Computed values

1. orthorhombic HfO2 in Pca21, titanium on the hafnium site (TiHf), charge -1, spin 1/2, about C1 symmetry, nucleus: Ti with 7 O at 2.03 to 2.39 Å, part of the defect and with the most spin: DD-PBE0 on HSE06 geometries (remark: the electron may be partly the host's own) Voronoi spin population of the atom 0.906 electrons
2. zinc blende SiC, silver on the silicon site (AgSi), 3C polytype, charge -1, spin 1, about C3v symmetry, nucleus: Si with 4 C at 1.81 to 1.90 Å, 3.8 Å from the atom with the most spin, mean of 3 alike: HSE Voronoi spin population of the atom 0.007 electrons, integrated s spin density inside the atomic PAW sphere 0.001 electrons, PAW-sphere p spin population of the atom 0.002 electrons, d-orbital spin population in the atom's PAW sphere 0.002 electrons